Langmuir–Hinshelwood step cyclo[CCCH(O)CHCH](a) + O(a) → cyclo[CCCCH(O)CH](a) + OH(a) over Ru(10-15) by rev-vdW-DF2 => length of the breaking C-H bond in the transition state 1.52 angstrom, forming H-O bond distance at the TS 1.25 angstrom, transition-state imaginary-mode wavenumber with immobile slab atoms, sign dropped 1740 cm^-1, net adsorbate charge at the transition state from Bader analysis -2.01 e, zero-point energy correction to the forward activation energy -0.19 eV
the reaction Rh(Me-amd)* + O* → Rh(CH3NC(CH3)NCH2)* + OH* on Rh(111), Me-amd: N,N'-dimethylacetamidinate by rev-vdW-DF2 => length of the breaking C-H bond in the transition state 1.51 angstrom, forming H-O bond distance at the TS 1.12 angstrom, transition-state imaginary-mode wavenumber with immobile slab atoms, sign dropped 851 cm^-1, net adsorbate charge at the transition state from Bader analysis -0.67 e, zero-point energy correction to the forward activation energy -0.17 eV
reaction CH2CHCH2* + O* → CH2CHCH* + OH* on the Ir(111) surface by rev-vdW-DF2 (remark: a lower path, on which other bonds change too, may exist) => length of the breaking C-H bond in the transition state 1.43 angstrom, forming H-O bond distance at the TS 1.19 angstrom, transition-state imaginary-mode wavenumber with immobile slab atoms, sign dropped 1348 cm^-1, net adsorbate charge at the transition state from Bader analysis -0.65 e, zero-point energy correction to the forward activation energy -0.16 eV
reaction CCHCHCHO* + O* → CCHCCHO* + OH* on the Mo(321) surface by rev-vdW-DF2 => length of the breaking C-H bond in the transition state 1.59 angstrom, forming H-O bond distance at the TS 1.16 angstrom, transition-state imaginary-mode wavenumber with immobile slab atoms, sign dropped 1123 cm^-1, net adsorbate charge at the transition state from Bader analysis -2.92 e, zero-point energy correction to the forward activation energy -0.16 eV
CH3C(CH)(CH2)NH2(ad) → CH3C(C)(CH2)NH2(ad) + H(ad) on β-Mo2N(001) (Mo/N-terminated) by rev-vdW-DF2 => length of the breaking C-H bond in the transition state 1.43 angstrom, transition-state imaginary-mode wavenumber with immobile slab atoms, sign dropped 510 cm^-1, net adsorbate charge at the transition state from Bader analysis -1.13 e, zero-point energy correction to the forward activation energy -0.12 eV
the reaction HCHO* → HCO* + H* on N/Ti-terminated TiN(100) by rev-vdW-DF2 => length of the breaking C-H bond in the transition state 1.81 angstrom, transition-state imaginary-mode wavenumber with immobile slab atoms, sign dropped 724 cm^-1, net adsorbate charge at the transition state from Bader analysis -1.05 e, zero-point energy correction to the forward activation energy -0.16 eV
CH3CH2CH2CH* → CH3CH2CH2C* + H* on Ni(111) by rev-vdW-DF2 => length of the breaking C-H bond in the transition state 1.58 angstrom, transition-state imaginary-mode wavenumber with immobile slab atoms, sign dropped 690 cm^-1, net adsorbate charge at the transition state from Bader analysis -0.30 e, zero-point energy correction to the forward activation energy -0.10 eV
elementary step cyclo[CH2CH2CHCHCH]* → CpH* + H* over Co(0001) by rev-vdW-DF2 => length of the breaking C-H bond in the transition state 1.47 angstrom, transition-state imaginary-mode wavenumber with immobile slab atoms, sign dropped 684 cm^-1, net adsorbate charge at the transition state from Bader analysis -0.49 e, zero-point energy correction to the forward activation energy -0.13 eV
surface reaction CH3CHCH3_ads → CH3CCH3_ads + H_ads on C54-type TiSi2(131) terminated by both Si and Ti atoms (axis convention a < b < c) by rev-vdW-DF2 => length of the breaking C-H bond in the transition state 1.98 angstrom, transition-state imaginary-mode wavenumber with immobile slab atoms, sign dropped 295 cm^-1, net adsorbate charge at the transition state from Bader analysis -1.42 e, zero-point energy correction to the forward activation energy -0.17 eV
reaction CpH* → (Cp)* + H* on Al-terminated θ-CuAl2(001) by rev-vdW-DF2 => length of the breaking C-H bond in the transition state 1.63 angstrom, transition-state imaginary-mode wavenumber with immobile slab atoms, sign dropped 704 cm^-1, net adsorbate charge at the transition state from Bader analysis -1.50 e, zero-point energy correction to the forward activation energy -0.19 eV
reaction Ru(C6H6)* → Ru(cyclo[CCHCHCHCHCH])* + H* on Al-terminated RuAl(100) by rev-vdW-DF2 => length of the breaking C-H bond in the transition state 1.75 angstrom, transition-state imaginary-mode wavenumber with immobile slab atoms, sign dropped 1208 cm^-1, net adsorbate charge at the transition state from Bader analysis -2.33 e, zero-point energy correction to the forward activation energy -0.23 eV
TaN(10-11) surface reaction C2H2* → CHC* + H* (ε phase, N-terminated slab) by rev-vdW-DF2 => length of the breaking C-H bond in the transition state 1.88 angstrom, transition-state imaginary-mode wavenumber with immobile slab atoms, sign dropped 825 cm^-1, net adsorbate charge at the transition state from Bader analysis -1.49 e, zero-point energy correction to the forward activation energy -0.18 eV